DFT results

* Mo3Al in Cmcm, No. 63: SevenNet-l3i5 (machine-learned potential) bulk modulus B 223 GPa
* CaZn2Al2Se6 in P1, No. 1: DFT (PBEsol) bulk modulus B 36 GPa
* PbCaS2 in R-3m, No. 166: DFT (PBEsol) bulk modulus B 61 GPa
* RhAuCuZn in Pmmm, No. 47: SevenNet-l3i5 (machine-learned potential) bulk modulus B 151 GPa
* Po3Se4S2 in P1, No. 1: PET-MAD-S 1.6+D3(BJ) (machine-learned potential) bulk modulus B 23 GPa
* RbHgF in P4/nmm: DFT (PBEsol) bulk modulus B 19 GPa
* Ti4PtCu in P4/mmm, No. 123: EAM (force field) bulk modulus B 123 GPa
* K2CaH3F in Immm: PET-MAD-S 1.6 (machine-learned potential) bulk modulus B 24 GPa
* MgBiSbF8 in Cm: HSE06+D3(BJ) bulk modulus B 56 GPa
* Cu2TlAlS4 in I-4, No. 82: DFT (PBEsol) bulk modulus B 77 GPa
* BiSbS2Te in P2/m, No. 10: PET-OMAD-S+D3(BJ) (machine-learned potential) bulk modulus B 45 GPa
* ordered ScSe0.5S0.5 in R-3m, No. 166: DFT-LDA bulk modulus B 108 GPa
* Ga7PAs6 in I-4m2, No. 119: MACE-MPA-0 (machine-learned potential) bulk modulus B 67 GPa
* Ti3SiC in Pm-3m, No. 221: DFT (PBEsol) bulk modulus B 175 GPa
* Ti3Ru in Fm-3m, No. 225: DFT (PBEsol) bulk modulus B 143 GPa
* Ge4SeTe3 in Cmmm: DFT-LDA bulk modulus B 60 GPa